Simulation summary

gaseous WF3Cl⁻, doublet, anion of: chlorotrifluorotungsten by ωB97X-D3(BJ) => shortest W-F distance (center to ligand) 1.864 Å, longest W-F distance (center to ligand) 1.934 Å, W-Cl distance 2.372 Å, smallest Cl-W-F angle 91 degrees, largest Cl-W-F angle 180 degrees, smallest F-W-F angle 89 degrees
perovskite SrTiO3 with 1 Zn for Ti and 2 Nb for Ti in 4 formula units, lowest arrangement found, stress-free, space group P1, pseudocubic axes a ≤ b ≤ c, single domain at 0 K and fixed strain by DFT (LDA) (remark: the same calculation in r2SCAN+rVV10 missed its lab check; seems to include a switch that may be irreversible; the cell is polar, so this may be a frozen ferroelectric's response; omits the quantum motion that keeps real SrTiO3 non-polar) => permittivity between fields of ±1 MV/cm (along a) 127, polarization induced by 1 MV/cm (along a, in the stiffer sense) 9.54 μC/cm², energy density stored at 1 MV/cm (along a, in the stiffer sense) 3.58 J/cm³, polarization induced by 1 MV/cm (along a, in the softer sense) 12.71 μC/cm², energy density stored at 1 MV/cm (along a, in the softer sense) 4.29 J/cm³
Pca2_1 ZrO2 (001) slab in vacuum (6 cation layers), polar axis c, with 2 HCl taken up on each face per 27 Å² cell, faces named by its polarization as cut by r2SCAN+rVV10 (remark: not checked against measurements) => energy of the crystal that it was cut from relative to the bulk monoclinic (P21/c) phase 34.8 meV per cation
zinc blende gallium antimonide (space group F-43m), titanium replacing gallium (Ti_{Ga}) by DFT-HSE06 (remark: an unsure finite-size correction; unreliable, as a larger cell changes the relaxation energy greatly; this method missed its lab check on levels) => relaxation energy (hole capture at charge -1) 0.07 eV
Al (space group Fm-3m), Bi on Al's site by r2SCAN + defect scattering theory => residual resistivity in the dilute limit 1.54 μΩ cm per at.%
InGaZnO4 (IGZO) (space group P2/m), lithium-tin pair (Li_{Zn}–Sn_{In}), Ga and Zn ordered in rows, charge 0, on the In site with 6 O at 2.17 to 2.23 Å, atom: O with 1 Li at 2.00 Å, 1 Sn at 2.05 Å and 2 In at 2.16 to 2.18 Å, 2.0 Å from the defect by PBEsol ΔSCF on r2SCAN geometries (remark: such values missed their lab check) => core-level O 1s binding-energy shift (relative to the same site in the perfect crystal) 0.00 eV, core-level O 1s binding-energy shift (relative to the mean over O's sites in the perfect crystal) -0.24 eV
gaseous hexacarbonylmolybdenum (Mo(CO)6), O atom (bonded to C; one of 6 alike), isolated molecule by r2SCAN on r2SCAN+rVV10 geometries => Bader charge of O (ground state) -1.14 e, Bader charge of O (with the core hole, counting its charge) -0.68 e
atomic fluorine adsorbed as a layer on Co/Si-terminated CoSi2(110), 1.21 nm² cell by RPBE//rev-vdW-DF2 (remark: not checked against measurements; lies above a mixture of thinner and denser layers in rev-vdW-DF2) => mean formation energy per adsorbate (4.9 per nm², against F2(g)) -3.48 eV
clean Co(0001), reaction Cl* + SiMe3* → SiMe3Cl (ligand's removal by a reducing agent's fragment; following SiMe3Cl → SiMe3* + Cl*; the grafted Si is bonded to three Co of the surface), 0.84 nm² cell by RPBE//r2SCAN+rVV10 (remark: not checked against measurements) => reaction energy (to the separated products) -0.12 eV, reaction energy (to the adsorbed products, before desorption) 0.24 eV, desorption energy of the gaseous product -0.37 eV
a 5-atom Ag cluster on a free monolayer of MoS2, with one top S in 16 missing, unreacted with the surface by r2SCAN+rVV10 (remark: this method missed its lab check; the flat form isn't level) => energy of the heaped or upright form less the flat-lying form -0.48 eV
gas-phase reaction SiCl3(NHEt) → SiCl3 + NHEt by a collision-limit estimate on CCSD(T)//PBE0-D3(BJ) (remark: not checked against measurements) => log10 of an upper bound on the high-pressure rate constant in s⁻¹ (200 °C) -29.2, log10 of an upper bound on the high-pressure rate constant in s⁻¹ (300 °C) -20.7, log10 of an upper bound on the high-pressure rate constant in s⁻¹ (400 °C) -14.8
N + O system (two neutral atoms in free space), lowest electronic state found, head-on collision, by centre-of-mass energy by scalar-relativistic CCSD(T) (remark: not checked against measurements) => distance of closest approach (at 1 eV) 0.885 Å, distance of closest approach (at 3 eV) 0.861 Å, distance of closest approach (at 10 eV) 0.801 Å, distance of closest approach (at 30 eV) 0.698 Å, distance of closest approach (at 100 eV) 0.552 Å, distance of closest approach (at 300 eV) 0.4021 Å
the gas-phase reaction PtCl2(tmeda) → PtCl2 + tmeda, tmeda: tetramethylethylenediamine by PBE0-D3(BJ) => Pt-N distance to the leaving ligand in the reactant 2.089 Å, total Wiberg-Mayer bond order to the leaving ligand 0.75, Bader charge on the leaving ligand in the reactant 0.45 e, electronic dissociation energy to unrelaxed fragments 510 kJ/mol
gas-phase reaction MoO2Br2 + Si(OH)(NH2)3 → MoO(OSi(NH2)3)(OH)Br2, second reactant: a molecular model of a silanol on nitride; surface modeled: silicon nitride by PW6B95-D3(BJ)//ωB97X-D3(BJ) (remark: not checked against measurements; another of the model's groups binds in the highest saddle, which may lie too low; part of the path wasn't followed, so the barrier may be higher) => activation enthalpy at 298 K (from separated reactants, singlet path) 9.9 kJ/mol
the reaction Rh(acac)(cod)* → Rh(cod)* + acac* on Rh(111) precovered with 0.6 acac per nm², 1.57 nm² cell, acac: acetylacetonate, cod: 1,5-cyclooctadiene by RPBE//rev-vdW-DF2 (remark: DFT didn't follow the whole path) => energy of the transition state relative to the gas-phase reactant 0.89 eV
gas-phase dissociative electron attachment e⁻ + GeH3(OiPr) → GeH2(OiPr) + H⁻ by PBE0-D3(BJ)//ωB97X-D3(BJ) (remark: not checked against measurements) => thermochemical threshold energy at 0 K 2.76 eV
the reaction SiH3I* → SiH3* + I* on Si-terminated PtSi(011) (axes b < a < c) by rev-vdW-DF2 => Si-I distance in the transition state (breaking bond) 2.71 Å, magnitude of the transition state's imaginary frequency (rigid slab) 125 cm-1, net Bader charge on the adsorbate in the transition state 0.05 e, zero-point correction to the forward barrier -0.03 eV
amorphous Al2O3 with 7.2 OH/nm², reaction [C6H6N]* + MoOF4 → F* + [C6H6N]MoOF3 at a full inhibitor layer of aniline (bound by aniline + OH* → C6H6N* + H2O; 4.5 per nm²), less one molecule per cell,, 1.11 nm² cell, gas at 10 Pa by transition-state theory on HSE06-D3(BJ)//r2SCAN+rVV10 (remark: not checked against measurements; from a constrained structure, not a true saddle; its electronic state is in doubt; one patch of a glass that a learned potential made; the slab has a lower form; with estimated vibrations) => Arrhenius activation energy of the reaction from the adsorbed state (400 °C) 1.04 eV, log10 of the rate constant of the reaction from the adsorbed state in s⁻¹ (400 °C) 5.5
ScPtP (space group Pnma), r2SCAN structure, axes b < a < c by LAK (remark: its Fermi surface is small, so slight doping could change this greatly) => product ρλ of resistivity and mean free path (constant mean free path, along a) 203 ×10⁻¹⁶ Ω m², product ρλ of resistivity and mean free path (constant mean free path, along b) 128 ×10⁻¹⁶ Ω m², product ρλ of resistivity and mean free path (constant mean free path, along c) 189 ×10⁻¹⁶ Ω m², product ρλ of resistivity and mean free path (constant mean free path, from the conductivity's mean over directions) 166 ×10⁻¹⁶ Ω m²
scandium-doped wurtzite AlN (33.3% of cation sites) with dopants only in alternate basal planes, stress-free, Al32Sc16N48 cell, single domain by DFT-PBEsol => piezoelectric constant e33 2.10 C/m², piezoelectric constant e31 -0.65 C/m², piezoelectric constant e15 -0.30 C/m², piezoelectric constant e31,f of a clamped film -1.92 C/m²
O2_S in free-standing monolayer 1T-ZrS2 by rev-vdW-DF2 (remark: the same atoms are lower as another defect; a lower bound, as the guest's own compounds aren't counted; not checked against measurements) => formation energy when neutral (Zr-rich, with O from O2 gas) -6.29 eV, formation energy when neutral (S-rich, with O from O2 gas) -3.94 eV
pseudomorphic Ge on Si(001), mean line of the regular Si atoms inside the Si in a stack by PBEsol on HSE06 geometries (remark: one small model of the interface; the frozen core made Si's shifts 12% too large in test molecules) => standard deviation over atoms of the initial-state Si 2p shift 0.00 eV
BaZn2Sn2 (space group P4/nmm), r2SCAN structure by DFT-PBEsol => ballistic conductance per area (across the (001) plane) 0.136 ×10¹⁵ S/m², ballistic conductance per area (across the (100) plane) 0.413 ×10¹⁵ S/m², ballistic conductance per area (across the (110) plane) 0.373 ×10¹⁵ S/m², ballistic conductance per area (across the (101) plane) 0.391 ×10¹⁵ S/m², ballistic conductance per area (across the (111) plane) 0.364 ×10¹⁵ S/m²
bond scission of adsorbed BH2Cl that gives BH2* and Cl* on ruthenium (0001) by rev-vdW-DF2 (remark: not checked against measurements) => reaction energy (each species adsorbed separately) -0.46 eV